Computed values

Crystal & System & Theory & Remark & Initial-state chemical shift of the carbon 1s binding energy, referenced to the perfect lattice, for the atom with the higher value of 2 distinct kinds lying 3.1 Å from the centre of the defect [eV] & Initial-state Si 2p core-level shift (CLS) in binding energy vs. pristine bulk, mean over 2 atoms 3.5 Å from the defect centre [eV] & Si 2p binding energy shift relative to defect-free bulk in the initial-state approximation (single atom 3.9 Å from the defect centre) [eV] & Initial-state Si 2p core-level shift (CLS) in binding energy vs. pristine bulk, mean over 2 atoms 4.0 Å from the defect centre [eV] & Si 2p binding energy shift relative to defect-free bulk in the initial-state approximation (single atom 4.1 Å from the defect centre) [eV] & Si 2p binding energy shift relative to defect-free bulk in the initial-state approximation (single atom 4.5 Å from the defect centre) [eV] \\
\hline
4H-SiC & carbon-gallium pair (C$_\text{Si}$–Ga$_\text{Si}$), 4H, q = -1, Si site with 4 C at 1.89–1.90 Å and Si site with 4 C at 1.88–1.89 Å & r2SCAN & such values missed their lab check & 0.37 & -0.54 & -0.55 & -0.29 & -0.52 & -0.31 \\